At the DD-r²SCANH with spin-orbit coupling level, Cs$_2$Li$_2$ZrS$_4$ (C222) shows a difference between the lowest direct and fundamental band gaps (E$_{dir}$ − E$_g$) in DD-r2SCANH of 0.24 eV.

According to DD-r²SCANH with spin-orbit coupling, CaFe2O4-type BaLa$_2$O$_4$ has a difference between the lowest direct and fundamental band gaps (E$_{dir}$ − E$_g$) in DD-r2SCANH of 0.12 eV.

At the DD-r²SCANH with spin-orbit coupling level, SnGeSe$_2$ (Pmc2$_1$) shows a difference between the lowest direct and fundamental band gaps (E$_{dir}$ − E$_g$) in DD-r2SCANH of 0.30 eV.

At the DD-r²SCANH with spin-orbit coupling level, Cs$_2$Ag$_2$TiS$_4$ (P4$_2$/mcm) shows a difference between the lowest direct and fundamental band gaps (E$_{dir}$ − E$_g$) in DD-r2SCANH of 0.52 eV.

At the DD-r²SCANH with spin-orbit coupling level, Mg$_2$Si$_2$As$_3$P (C2) shows a difference between the lowest direct and fundamental band gaps (E$_{dir}$ − E$_g$) in DD-r2SCANH of 0.00 eV.

At the DD-r²SCANH with spin-orbit coupling level, KCd(CO3)F (P-6c2) shows a difference between the lowest direct and fundamental band gaps (E$_{dir}$ − E$_g$) in DD-r2SCANH of 0.00 eV.

According to DD-r²SCANH with spin-orbit coupling, Ag$_2$CuAsO$_4$ (P1) has a difference between the lowest direct and fundamental band gaps (E$_{dir}$ − E$_g$) in DD-r2SCANH of 0.61 eV.

According to DD-r²SCANH with spin-orbit coupling, Lu$_3$SbO$_7$ (Cmcm) has a difference between the lowest direct and fundamental band gaps (E$_{dir}$ − E$_g$) in DD-r2SCANH of 0.27 eV.

According to DD-r²SCANH with spin-orbit coupling, monoclinic aluminum niobate has a difference between the lowest direct and fundamental band gaps (E$_{dir}$ − E$_g$) in DD-r2SCANH of 0.25 eV.

At the DD-r²SCANH with spin-orbit coupling level, CuCd2AlTe4 (I-42m) shows a difference between the lowest direct and fundamental band gaps (E$_{dir}$ − E$_g$) in DD-r2SCANH of 0.00 eV.

According to DD-r²SCANH with spin-orbit coupling, Na2ZrTe3 (C2/m) has a difference between the lowest direct and fundamental band gaps (E$_{dir}$ − E$_g$) in DD-r2SCANH of 0.34 eV.

According to DD-r²SCANH with spin-orbit coupling, lead tellurite (P2$_1$/m) has a difference between the lowest direct and fundamental band gaps (E$_{dir}$ − E$_g$) in DD-r2SCANH of 0.30 eV.

At the DD-r²SCANH with spin-orbit coupling level, Cd$_2$ZnSe$_2$S (Cmc2$_1$) shows a difference between the lowest direct and fundamental band gaps (E$_{dir}$ − E$_g$) in DD-r2SCANH of 0.00 eV.

At the DD-r²SCANH with spin-orbit coupling level, In$_8$Te$_{12}$S$_3$ (C2/c) shows a difference between the lowest direct and fundamental band gaps (E$_{dir}$ − E$_g$) in DD-r2SCANH of 0.00 eV.

According to DD-r²SCANH with spin-orbit coupling, K$_5$La$_4$Si$_4$O$_{16}$F (I$\bar{4}$) has a difference between the lowest direct and fundamental band gaps (E$_{dir}$ − E$_g$) in DD-r2SCANH of 0.01 eV.

At the DD-r²SCANH with spin-orbit coupling level, stannite copper zinc silicon selenide shows a difference between the lowest direct and fundamental band gaps (E$_{dir}$ − E$_g$) in DD-r2SCANH of 0.00 eV.

According to DD-r²SCANH with spin-orbit coupling, orthorhombic zirconium molybdate has a difference between the lowest direct and fundamental band gaps (E$_{dir}$ − E$_g$) in DD-r2SCANH of 0.15 eV.

According to DD-r²SCANH with spin-orbit coupling, o-zirconium(IV) nitride has a difference between the lowest direct and fundamental band gaps (E$_{dir}$ − E$_g$) in DD-r2SCANH of 0.03 eV.

At the DD-r²SCANH with spin-orbit coupling level, cubic perovskite lead titanate shows a difference between the lowest direct and fundamental band gaps (E$_{dir}$ − E$_g$) in DD-r2SCANH of 0.02 eV.

According to DD-r²SCANH with spin-orbit coupling, CdZnSi$_2$As$_4$ (I$\bar{4}$) has a difference between the lowest direct and fundamental band gaps (E$_{dir}$ − E$_g$) in DD-r2SCANH of 0.00 eV.

According to DD-r²SCANH with spin-orbit coupling, Na$_2$Mg$_3$Br$_8$ (R$\bar{3}$m) has a difference between the lowest direct and fundamental band gaps (E$_{dir}$ − E$_g$) in DD-r2SCANH of 0.08 eV.

At the DD-r²SCANH with spin-orbit coupling level, RhSbSe (P2$_1$3) shows a difference between the lowest direct and fundamental band gaps (E$_{dir}$ − E$_g$) in DD-r2SCANH of 0.36 eV.

According to DD-r²SCANH with spin-orbit coupling, γ-yttrium disilicate (P2$_1$/c) has a difference between the lowest direct and fundamental band gaps (E$_{dir}$ − E$_g$) in DD-r2SCANH of 0.07 eV.

At the DD-r²SCANH with spin-orbit coupling level, AlB2BiO6 (C2) shows a difference between the lowest direct and fundamental band gaps (E$_{dir}$ − E$_g$) in DD-r2SCANH of 0.23 eV.

According to DD-r²SCANH with spin-orbit coupling, strontium nitrate (Pa$\bar{3}$) has a difference between the lowest direct and fundamental band gaps (E$_{dir}$ − E$_g$) in DD-r2SCANH of 0.00 eV.

According to DD-r²SCANH with spin-orbit coupling, BaCu2Se2 (Pnma) has a difference between the lowest direct and fundamental band gaps (E$_{dir}$ − E$_g$) in DD-r2SCANH of 0.00 eV.

At the DD-r²SCANH with spin-orbit coupling level, PbCuAsO$_4$ (P$\bar{1}$) shows a difference between the lowest direct and fundamental band gaps (E$_{dir}$ − E$_g$) in DD-r2SCANH of 0.12 eV.

At the DD-r²SCANH level, aragonite calcium carbonate shows a difference between the lowest direct and fundamental band gaps (E$_{dir}$ − E$_g$) in DD-r2SCANH of 0.01 eV.

At the DD-r²SCANH level, monoclinic lithium carbonate shows a difference between the lowest direct and fundamental band gaps (E$_{dir}$ − E$_g$) in DD-r2SCANH of 0.13 eV.

According to DD-r²SCANH with spin-orbit coupling, Ag$_2$BeSiTe$_4$ (I$\bar{4}$) has a difference between the lowest direct and fundamental band gaps (E$_{dir}$ − E$_g$) in DD-r2SCANH of 0.15 eV.

At the DD-r²SCANH with spin-orbit coupling level, RuAsTe (P21/c) shows a difference between the lowest direct and fundamental band gaps (E$_{dir}$ − E$_g$) in DD-r2SCANH of 0.30 eV.

According to DD-r²SCANH with spin-orbit coupling, tetraarsenic pentasulfide (P2$_1$/m) has a difference between the lowest direct and fundamental band gaps (E$_{dir}$ − E$_g$) in DD-r2SCANH of 0.28 eV.